Simulation summary

At the PBEsol+D3 level, NaSe (P6₃/mmc, no. 194) shows an electron band mass of 0.22 m_0.
At the r2SCAN+SOC level, the V₃W₃Mo₂ (010) surface (Immm, no. 71) (10.9 Å slab) shows a work function φ of 4.79 eV.